DFT results

Formula, Space group, Method, Remark, Formation energy referenced to the Fm-3m phases of RhSn2 and RhPb2 [meV/atom]
Pb5 Rh4 Sn3, "P-43m, #215", r²SCAN-L, doubtful, 21.43